First-principles data

formula & space group & case & functional & volume per atom [Å^3/atom] \\
\hline
platinum tin selenide PtSnSe$_{4}$ & P2/m, monoclinic & non-spin-polarized & r2SCAN+rVV10 & 23.8 \\